Calculated properties

| compound | space group | system | method | remark | result | expt. |
|---|---|---|---|---|---|---|
| AuSi15C16 | Cm | - | AM05 | doubtful: the moment doesn't fit the electron count, so bands are partly filled on this k-mesh | largest single-site spin moment (m_max) 0.508 Bohr magnetons | - |
| BaRhBiO6 | No. 149 | (11-20) surface plane, 8.1 Å thick layer | LDA | - | largest single-site spin moment (m_max) 0.331 Bohr magnetons | - |
| BaMnPtO6 | No. 149 | (11-20) surface plane, 7.7 Å thick layer | HISS | - | largest single-site spin moment (m_max) 2.790 Bohr magnetons | - |
| double perovskite Ca2FeOsO6 | - | (010) surface plane, 8.3 Å thick layer | r²SCAN | - | largest single-site spin moment (m_max) 3.942 Bohr magnetons | - |
| IrF4 | Fdd2 | (100) surface, 14.0 Å film | HSE06 | - | largest single-site spin moment (m_max) 1.547 Bohr magnetons | - |
| Pb2HfRuO6 | No. 87 | (100) surface plane, 8.5 Å thick layer | HSEsol | - | largest single-site spin moment (m_max) 1.292 Bohr magnetons | - |
| alpha-bismuth ferrite | - | - | r2SCAN+rVV10 | - | largest single-site spin moment (m_max) 3.874 Bohr magnetons | ordered moment = 3.8 μB (for Fe, approximate) |
| Ag2Cu2TeO6 | - | (010) film, around 9 Å in thickness, indices relative to the ordered structure's axes, outermost Cu exchanged for Zn | HSE06 | - | largest single-site spin moment (m_max) 0.740 Bohr magnetons | - |
| VMn2Se3 | No. 6 | - | rVV10 | - | largest single-site spin moment (m_max) 3.249 Bohr magnetons | - |
| NiGeO3 | R-3 | (0001) surface, 18.2 Å film | HISS | - | largest single-site spin moment (m_max) 1.772 Bohr magnetons | - |
| InCrS3 | No. 36 | sheet, 1-layer | PBEsol+SOC | - | largest single-site spin moment (m_max) 2.902 Bohr magnetons; highest atom-resolved orbital moment mL in absolute value 0.022 Bohr magnetons | - |
| CoCrFeO4 | Imma | Ni substituting for Fe, 1 in 4 | HSE06 | not the ground state | largest single-site spin moment (m_max) 4.044 Bohr magnetons | - |
| Rh2Pd13 | No. 2 | - | OFR2 | doubtful: a missing or small moment may come from starting with too little spin, or none | largest single-site spin moment (m_max) 0.000 Bohr magnetons | - |
| delafossite PdCoO2 | R-3m | Ru substituting for Pd, 1 in 7 | PBEsol | doubtful: differences from other cells or methods may come from unequal k-meshes, smearings or other settings | largest single-site spin moment (m_max) 0.525 Bohr magnetons | - |
| Ta2VO6 | No. 12 | (010) surface plane, 3.7 Å thick layer | HSE06 | - | largest single-site spin moment (m_max) 2.326 Bohr magnetons | - |
| Co2CrS4 | No. 111 | - | HSE06 | doubtful | largest single-site spin moment (m_max) 2.281 Bohr magnetons | - |
| ScInMnSe3 | No. 63 | (110) surface plane, 7.4 Å thick layer | r²SCAN | not the ground state | largest single-site spin moment (m_max) 4.237 Bohr magnetons | - |
| K2VBr6 | No. 225 | (111) surface plane, 11.7 Å thick layer | HSE06 | - | largest single-site spin moment (m_max) 1.082 Bohr magnetons | - |
| MnFe3PdNi | No. 6 | - | r2SCAN+rVV10 | doubtful: a reported test of magnetic order or of stability may not show what is said of it | largest single-site spin moment (m_max) 3.654 Bohr magnetons | - |
| NaVF4 | No. 14 | (001) surface plane, 7.3 Å thick layer | HSE06 | - | largest single-site spin moment (m_max) 1.605 Bohr magnetons | - |
| VSi2O6 | No. 15 | - | r2SCAN+rVV10 | - | largest single-site spin moment (m_max) 0.840 Bohr magnetons | - |
| Ni2PtF8 | No. 12 | (001) surface plane, 8.3 Å thick layer | r2SCAN+rVV10 | not the ground state | largest single-site spin moment (m_max) 1.735 Bohr magnetons | - |
| MnAl2Ga | No. 136 | - | MVS | - | largest single-site spin moment (m_max) 1.267 Bohr magnetons | - |
| Zr2Ti2CrN5 | I4mm | neutral Ti vacancy (site 1 of 2), 50-atom cell | HSE12s | not the ground state | largest single-site spin moment (m_max) 3.080 Bohr magnetons | - |
| Ba3Zn2NiO6 | C2 | - | OFR2 | - | largest single-site spin moment (m_max) 1.490 Bohr magnetons | - |
| PdNiF6 | R-3 | (10-10) surface, 5.7 Å film | HSE06 | - | largest single-site spin moment (m_max) 1.813 Bohr magnetons | - |
| barium iron tantalate | No. 225 | - | PBEsol | not the ground state | largest single-site spin moment (m_max) 3.924 Bohr magnetons | - |
| BaCoTe2O8 | No. 12 | (100) surface plane, 8.4 Å thick layer | HSE06 | - | largest single-site spin moment (m_max) 2.014 Bohr magnetons | - |
| CrGa2AlO6 | No. 146 | - | PBEsol | - | largest single-site spin moment (m_max) 2.499 Bohr magnetons | - |
| ilmenite nickel(II) titanate | No. 148 | - | r2SCAN+rVV10 | not the ground state | largest single-site spin moment (m_max) 1.659 Bohr magnetons | ordered moment = 2.25 μB (ilmenite, for Ni) |
| MnZnCr3AlSe8 | No. 160 | - | HSE06 | - | largest single-site spin moment (m_max) 4.451 Bohr magnetons; ΔE_mix vs. R-3m Mn2Cr3AlSe8 and R-3m Zn2Cr3AlSe8 1.407 meV atom⁻¹ | - |
| BaLaFeBiO6 | No. 8 | - | HSE06 | - | largest single-site spin moment (m_max) 4.042 Bohr magnetons | - |